Simulation summary

alpha-PbO2-type polymorph of TiO2 with 2 lanthanum and 1 tungsten co-substituted for titanium in every 8 formula units, lowest arrangement found, stress-free / DFT (PBEsol) (remark: the same calculation in r2SCAN+rVV10 missed its lab check; the rutile cell is partly reconstructed; the α-PbO2-type cell is partly reconstructed; these methods wrongly put other TiO2 phases below rutile; the α-PbO2-type cell's phonons weren't tested) / energy relative to rutile -210.6 meV per formula unit
anatase-type TiO2 containing 2 interstitial H and 2 Ti-site Al for every 8 formula units, lowest arrangement found, stress-free / DFT (PBEsol) (remark: the same calculation in r2SCAN+rVV10 missed its lab check; these methods wrongly put other TiO2 phases below rutile) / energy relative to rutile -11.7 meV per formula unit
α-PbO2-phase TiO2 with 1 Dy on the Ti sublattice and 1 F on the O sublattice per 8-f.u. supercell, lowest arrangement found, stress-free / DFT (LDA) (remark: the same calculation in r2SCAN+rVV10 missed its lab check; the α-PbO2-type cell is partly reconstructed; these methods wrongly put other TiO2 phases below rutile; the α-PbO2-type cell's phonons weren't tested) / energy relative to rutile -53.0 meV per formula unit
alpha-PbO2-type polymorph of TiO2 with 2 lanthanum and 1 molybdenum co-substituted for titanium in every 8 formula units, lowest arrangement found, stress-free / DFT (LDA) (remark: the same calculation in r2SCAN+rVV10 missed its lab check; the rutile cell is partly reconstructed; the α-PbO2-type cell is partly reconstructed; these methods wrongly put other TiO2 phases below rutile; the α-PbO2-type cell's phonons weren't tested) / energy relative to rutile -274.6 meV per formula unit
α-PbO2-type TiO2 with 1 Ba for Ti and 2 Ta for Ti in 8 formula units, lowest arrangement found, stress-free / DFT (LDA) (remark: the same calculation in r2SCAN+rVV10 missed its lab check; the rutile cell is probably only metastable; the rutile cell is partly reconstructed; the α-PbO2-type cell is partly reconstructed; these methods wrongly put other TiO2 phases below rutile; the α-PbO2-type cell's phonons weren't tested) / energy relative to rutile -130.9 meV per formula unit
anatase TiO2 co-doped with 1 Al and 1 V on Ti sites per 8 formula units, lowest arrangement found, stress-free / DFT (PBEsol) (remark: the same calculation in r2SCAN+rVV10 missed its lab check; these methods wrongly put other TiO2 phases below rutile) / energy relative to rutile -21.8 meV per formula unit
anatase TiO2 co-doped with 4 In and 4 Ta on Ti sites per 8 formula units, lowest arrangement found, stress-free / HSE06 on r²SCAN+rVV10 geometries (remark: the same calculation in r2SCAN+rVV10 missed its lab check; these methods wrongly put other TiO2 phases below rutile) / energy relative to rutile -35.4 meV per formula unit
alpha-PbO2-type polymorph of TiO2 with 1 aluminum and 1 phosphorus co-substituted for titanium in every 16 formula units, lowest arrangement found, stress-free / DFT (PBEsol) (remark: the same calculation in r2SCAN+rVV10 missed its lab check; the rutile cell can't hold a distortion that may lower it; these methods wrongly put other TiO2 phases below rutile; the α-PbO2-type cell's phonons weren't tested) / energy relative to rutile -9.0 meV per formula unit
anatase-type TiO2 containing 2 interstitial H and 1 Ti-site Sr for every 8 formula units, lowest arrangement found, stress-free / HSE06 on r²SCAN+rVV10 geometries (remark: the same calculation in r2SCAN+rVV10 missed its lab check; the rutile cell is partly reconstructed; these methods wrongly put other TiO2 phases below rutile) / energy relative to rutile -106.6 meV per formula unit